Relaxed structures from a DFT study of C2H5 adsorbed on Ir(111) precovered with 4.8 I per nm²

They can include metastable forms and reference structures, such as a clean host or a free molecule. Learned potentials proposed many of the starting structures, and made any amorphous part.

A slab (C2H5I5Ir96), relaxed in rev-vdW-DF2 with the first 64 atoms held:
108
Lattice="10.9144 0 0 -5.4572 9.4522 0 0 0 27.5" pbc="T T F"
Ir 1.364 0.788 6
Ir 4.093 0.788 6
Ir 6.822 0.788 6
Ir 9.55 0.788 6
Ir 0 3.151 6
Ir 2.729 3.151 6
Ir 5.457 3.151 6
Ir 8.186 3.151 6
Ir -1.364 5.514 6
Ir 1.364 5.514 6
Ir 4.093 5.514 6
Ir 6.822 5.514 6
Ir -2.729 7.877 6
Ir 0 7.877 6
Ir 2.729 7.877 6
Ir 5.457 7.877 6
Ir 0 0 8.228
Ir 2.729 0 8.228
Ir 5.457 0 8.228
Ir 8.186 0 8.228
Ir -1.364 2.363 8.228
Ir 1.364 2.363 8.228
Ir 4.093 2.363 8.228
Ir 6.822 2.363 8.228
Ir -2.729 4.726 8.228
Ir 0 4.726 8.228
Ir 2.729 4.726 8.228
Ir 5.457 4.726 8.228
Ir -4.093 7.089 8.228
Ir -1.364 7.089 8.228
Ir 1.364 7.089 8.228
Ir 4.093 7.089 8.228
Ir 0 1.575 10.456
Ir 2.729 1.575 10.456
Ir 5.457 1.575 10.456
Ir 8.186 1.575 10.456
Ir -1.364 3.938 10.456
Ir 1.364 3.938 10.456
Ir 4.093 3.938 10.456
Ir 6.822 3.938 10.456
Ir -2.729 6.301 10.456
Ir 0 6.301 10.456
Ir 2.729 6.301 10.456
Ir 5.457 6.301 10.456
Ir -4.093 8.665 10.456
Ir -1.364 8.665 10.456
Ir 1.364 8.665 10.456
Ir 4.093 8.665 10.456
Ir 1.364 0.788 12.684
Ir 4.093 0.788 12.684
Ir 6.822 0.788 12.684
Ir 9.55 0.788 12.684
Ir 0 3.151 12.684
Ir 2.729 3.151 12.684
Ir 5.457 3.151 12.684
Ir 8.186 3.151 12.684
Ir -1.364 5.514 12.684
Ir 1.364 5.514 12.684
Ir 4.093 5.514 12.684
Ir 6.822 5.514 12.684
Ir -2.729 7.877 12.684
Ir 0 7.877 12.684
Ir 2.729 7.877 12.684
Ir 5.457 7.877 12.684
Ir -1.357 2.352 14.893
Ir 1.373 2.363 14.923
Ir 4.1 2.361 14.886
Ir 6.825 2.356 14.887
Ir -0.006 4.715 14.905
Ir 2.747 4.728 14.895
Ir 5.465 4.728 14.945
Ir 8.179 4.727 14.88
Ir -1.354 7.086 14.919
Ir 1.378 7.09 14.901
Ir 4.099 7.077 14.95
Ir 6.812 7.094 14.911
Ir -5.452 9.443 14.883
Ir -2.716 9.442 14.95
Ir 2.736 9.438 14.945
Ir 0.006 9.451 14.887
Ir 5.47 1.566 17.047
Ir 8.186 1.541 17.069
Ir 0.02 1.582 17.077
Ir 2.753 1.572 17.116
Ir -1.355 3.945 17.076
Ir 1.354 3.915 17.063
Ir 4.114 3.936 17.093
Ir 6.815 3.95 17.079
Ir -2.723 6.308 17.058
Ir -0.032 6.288 17.068
Ir 2.771 6.302 17.101
Ir -4.077 8.648 17.102
Ir -1.356 8.648 17.129
Ir 4.105 8.643 17.114
Ir 1.387 8.662 17.109
Ir 5.505 6.281 17.267
I 8.161 3.072 19.332
I 1.264 5.453 19.312
I -0.065 0.183 19.371
C 5.637 6.11 19.393
I 3.65 2.658 19.478
I 0.095 8.928 19.479
H 5.375 5.067 19.622
H -3.098 5.941 19.602
H 4.818 6.737 19.78
H -3.721 7.531 20.034
C 6.957 6.46 20.069
H 6.936 6.151 21.132

A slab (C2H5I5Ir96), relaxed in rev-vdW-DF2 with the first 64 atoms held:
108
Lattice="10.9144 0 0 -5.4572 9.4522 0 0 0 27.5" pbc="T T F"
Ir 1.364 0.788 6
Ir 4.093 0.788 6
Ir 6.822 0.788 6
Ir 9.55 0.788 6
Ir 0 3.151 6
Ir 2.729 3.151 6
Ir 5.457 3.151 6
Ir 8.186 3.151 6
Ir -1.364 5.514 6
Ir 1.364 5.514 6
Ir 4.093 5.514 6
Ir 6.822 5.514 6
Ir -2.729 7.877 6
Ir 0 7.877 6
Ir 2.729 7.877 6
Ir 5.457 7.877 6
Ir 0 0 8.228
Ir 2.729 0 8.228
Ir 5.457 0 8.228
Ir 8.186 0 8.228
Ir -1.364 2.363 8.228
Ir 1.364 2.363 8.228
Ir 4.093 2.363 8.228
Ir 6.822 2.363 8.228
Ir -2.729 4.726 8.228
Ir 0 4.726 8.228
Ir 2.729 4.726 8.228
Ir 5.457 4.726 8.228
Ir -4.093 7.089 8.228
Ir -1.364 7.089 8.228
Ir 1.364 7.089 8.228
Ir 4.093 7.089 8.228
Ir 0 1.575 10.456
Ir 2.729 1.575 10.456
Ir 5.457 1.575 10.456
Ir 8.186 1.575 10.456
Ir -1.364 3.938 10.456
Ir 1.364 3.938 10.456
Ir 4.093 3.938 10.456
Ir 6.822 3.938 10.456
Ir -2.729 6.301 10.456
Ir 0 6.301 10.456
Ir 2.729 6.301 10.456
Ir 5.457 6.301 10.456
Ir -4.093 8.665 10.456
Ir -1.364 8.665 10.456
Ir 1.364 8.665 10.456
Ir 4.093 8.665 10.456
Ir 1.364 0.788 12.684
Ir 4.093 0.788 12.684
Ir 6.822 0.788 12.684
Ir 9.55 0.788 12.684
Ir 0 3.151 12.684
Ir 2.729 3.151 12.684
Ir 5.457 3.151 12.684
Ir 8.186 3.151 12.684
Ir -1.364 5.514 12.684
Ir 1.364 5.514 12.684
Ir 4.093 5.514 12.684
Ir 6.822 5.514 12.684
Ir -2.729 7.877 12.684
Ir 0 7.877 12.684
Ir 2.729 7.877 12.684
Ir 5.457 7.877 12.684
Ir 8.191 0.002 14.883
Ir 10.912 0.001 14.916
Ir -1.353 2.357 14.93
Ir 1.38 2.361 14.937
Ir 4.104 2.362 14.889
Ir 6.823 2.364 14.938
Ir -0.004 4.715 14.895
Ir 2.738 4.729 14.88
Ir 5.473 4.738 14.918
Ir 8.185 4.722 14.88
Ir 1.368 7.093 14.901
Ir 4.106 7.085 14.93
Ir 6.822 7.078 14.917
Ir -2.731 9.443 14.89
Ir 0.002 9.448 14.899
Ir -1.361 7.09 14.95
Ir 2.723 1.584 17.086
Ir 5.477 1.599 17.08
Ir 8.194 1.565 17.087
Ir -1.346 3.926 17.075
Ir 1.391 3.914 17.075
Ir 4.112 3.946 17.053
Ir 6.808 3.942 17.106
Ir -2.731 6.307 17.106
Ir -0.011 6.315 17.084
Ir 2.767 6.293 17.067
Ir -4.094 8.646 17.064
Ir -1.372 8.628 17.103
Ir 1.364 8.653 17.075
Ir 4.12 8.658 17.087
Ir 0.036 1.57 17.186
Ir 5.457 6.313 17.258
I 4.121 0.803 19.326
I -2.631 4.557 19.35
I 1.381 5.536 19.324
I 2.648 9.425 19.334
C 5.274 6.333 19.387
H 4.212 6.515 19.6
H 5.489 5.299 19.701
I 0.275 1.778 19.854
H 5.84 8.373 19.894
H -3.722 7.233 19.977
C 6.113 7.341 20.154
H 5.939 7.224 21.241

A slab (C2H5I5Ir96), relaxed in rev-vdW-DF2 with the first 64 atoms held:
108
Lattice="10.9144 0 0 -5.4572 9.4522 0 0 0 27.5" pbc="T T F"
Ir 1.364 0.788 6
Ir 4.093 0.788 6
Ir 6.822 0.788 6
Ir 9.55 0.788 6
Ir 0 3.151 6
Ir 2.729 3.151 6
Ir 5.457 3.151 6
Ir 8.186 3.151 6
Ir -1.364 5.514 6
Ir 1.364 5.514 6
Ir 4.093 5.514 6
Ir 6.822 5.514 6
Ir -2.729 7.877 6
Ir 0 7.877 6
Ir 2.729 7.877 6
Ir 5.457 7.877 6
Ir 0 0 8.228
Ir 2.729 0 8.228
Ir 5.457 0 8.228
Ir 8.186 0 8.228
Ir -1.364 2.363 8.228
Ir 1.364 2.363 8.228
Ir 4.093 2.363 8.228
Ir 6.822 2.363 8.228
Ir -2.729 4.726 8.228
Ir 0 4.726 8.228
Ir 2.729 4.726 8.228
Ir 5.457 4.726 8.228
Ir -4.093 7.089 8.228
Ir -1.364 7.089 8.228
Ir 1.364 7.089 8.228
Ir 4.093 7.089 8.228
Ir 0 1.575 10.456
Ir 2.729 1.575 10.456
Ir 5.457 1.575 10.456
Ir 8.186 1.575 10.456
Ir -1.364 3.938 10.456
Ir 1.364 3.938 10.456
Ir 4.093 3.938 10.456
Ir 6.822 3.938 10.456
Ir -2.729 6.301 10.456
Ir 0 6.301 10.456
Ir 2.729 6.301 10.456
Ir 5.457 6.301 10.456
Ir -4.093 8.665 10.456
Ir -1.364 8.665 10.456
Ir 1.364 8.665 10.456
Ir 4.093 8.665 10.456
Ir 1.364 0.788 12.684
Ir 4.093 0.788 12.684
Ir 6.822 0.788 12.684
Ir 9.55 0.788 12.684
Ir 0 3.151 12.684
Ir 2.729 3.151 12.684
Ir 5.457 3.151 12.684
Ir 8.186 3.151 12.684
Ir -1.364 5.514 12.684
Ir 1.364 5.514 12.684
Ir 4.093 5.514 12.684
Ir 6.822 5.514 12.684
Ir -2.729 7.877 12.684
Ir 0 7.877 12.684
Ir 2.729 7.877 12.684
Ir 5.457 7.877 12.684
Ir 2.735 0.013 14.913
Ir 1.362 2.349 14.909
Ir 6.823 2.345 14.945
Ir -1.366 2.373 14.914
Ir 4.109 2.358 14.906
Ir 0.013 4.718 14.9
Ir 2.744 4.733 14.902
Ir 5.451 4.723 14.926
Ir 8.185 4.723 14.881
Ir -4.081 7.071 14.919
Ir -1.362 7.101 14.91
Ir 1.366 7.079 14.906
Ir 4.117 7.08 14.907
Ir 0.02 9.443 14.918
Ir 2.736 9.447 14.899
Ir 5.443 9.438 14.909
Ir 0.012 1.555 17.113
Ir 2.703 1.55 17.084
Ir 5.496 1.563 17.136
Ir 8.199 1.593 17.131
Ir -1.367 3.932 17.066
Ir 1.352 3.95 17.062
Ir 4.137 3.947 17.096
Ir 6.823 3.922 17.066
Ir -2.744 6.322 17.082
Ir 0.026 6.307 17.069
Ir 2.757 6.264 17.07
Ir 4.146 8.632 17.073
Ir -4.086 8.656 17.064
Ir -1.365 8.668 17.111
Ir 1.377 8.654 17.071
Ir 5.515 6.284 17.239
I 2.611 3.338 19.347
I -1.32 5.625 19.34
I 2.565 7.654 19.348
C 5.711 6.112 19.363
I 4.783 0.314 19.515
I 9.624 1.638 19.51
H 6.389 5.26 19.548
H 4.719 5.795 19.719
H -3.728 7.675 19.786
H 5.504 8.194 20.008
C 6.19 7.342 20.12
H 6.263 7.114 21.201

A slab (C2H5I5Ir96), relaxed in rev-vdW-DF2 with the first 64 atoms held:
108
Lattice="10.9144 0 0 -5.4572 9.4522 0 0 0 27.5" pbc="T T F"
Ir 1.364 0.788 6
Ir 4.093 0.788 6
Ir 6.822 0.788 6
Ir 9.55 0.788 6
Ir 0 3.151 6
Ir 2.729 3.151 6
Ir 5.457 3.151 6
Ir 8.186 3.151 6
Ir -1.364 5.514 6
Ir 1.364 5.514 6
Ir 4.093 5.514 6
Ir 6.822 5.514 6
Ir -2.729 7.877 6
Ir 0 7.877 6
Ir 2.729 7.877 6
Ir 5.457 7.877 6
Ir 0 0 8.228
Ir 2.729 0 8.228
Ir 5.457 0 8.228
Ir 8.186 0 8.228
Ir -1.364 2.363 8.228
Ir 1.364 2.363 8.228
Ir 4.093 2.363 8.228
Ir 6.822 2.363 8.228
Ir -2.729 4.726 8.228
Ir 0 4.726 8.228
Ir 2.729 4.726 8.228
Ir 5.457 4.726 8.228
Ir -4.093 7.089 8.228
Ir -1.364 7.089 8.228
Ir 1.364 7.089 8.228
Ir 4.093 7.089 8.228
Ir 0 1.575 10.456
Ir 2.729 1.575 10.456
Ir 5.457 1.575 10.456
Ir 8.186 1.575 10.456
Ir -1.364 3.938 10.456
Ir 1.364 3.938 10.456
Ir 4.093 3.938 10.456
Ir 6.822 3.938 10.456
Ir -2.729 6.301 10.456
Ir 0 6.301 10.456
Ir 2.729 6.301 10.456
Ir 5.457 6.301 10.456
Ir -4.093 8.665 10.456
Ir -1.364 8.665 10.456
Ir 1.364 8.665 10.456
Ir 4.093 8.665 10.456
Ir 1.364 0.788 12.684
Ir 4.093 0.788 12.684
Ir 6.822 0.788 12.684
Ir 9.55 0.788 12.684
Ir 0 3.151 12.684
Ir 2.729 3.151 12.684
Ir 5.457 3.151 12.684
Ir 8.186 3.151 12.684
Ir -1.364 5.514 12.684
Ir 1.364 5.514 12.684
Ir 4.093 5.514 12.684
Ir 6.822 5.514 12.684
Ir -2.729 7.877 12.684
Ir 0 7.877 12.684
Ir 2.729 7.877 12.684
Ir 5.457 7.877 12.684
Ir 0.014 0.001 14.926
Ir 1.372 2.363 14.888
Ir 4.106 2.361 14.928
Ir 6.824 2.369 14.897
Ir 9.544 2.353 14.911
Ir -2.721 4.724 14.931
Ir 0.011 4.73 14.893
Ir 5.462 4.732 14.881
Ir -4.089 7.094 14.93
Ir -1.37 7.089 14.878
Ir 1.37 7.092 14.928
Ir 4.103 7.077 14.915
Ir -2.734 9.439 14.911
Ir -0.007 9.449 14.903
Ir 2.734 9.445 14.883
Ir 2.732 4.724 14.951
Ir 0.012 1.54 17.089
Ir 2.742 1.564 17.063
Ir 5.422 1.577 17.086
Ir 8.216 1.566 17.079
Ir -1.38 3.935 17.072
Ir 1.403 3.936 17.094
Ir 4.097 3.921 17.117
Ir 6.849 3.929 17.087
Ir -2.724 6.307 17.089
Ir 0.02 6.296 17.07
Ir 5.464 6.315 17.089
Ir 1.382 8.643 17.066
Ir -1.38 8.666 17.087
Ir 4.113 8.655 17.057
Ir 2.732 6.31 17.191
Ir -4.1 8.695 17.25
I 6.817 0.818 19.319
I -0.065 3.162 19.323
I 5.596 4.686 19.335
I -1.294 6.901 19.35
C -4.293 8.795 19.38
H 5.568 9.057 19.574
H 2.063 1.316 19.726
H -4.16 7.76 19.733
I 2.637 6.58 19.862
C 2.084 0.292 20.136
H -2.323 9.427 20.115
H 1.773 0.356 21.196
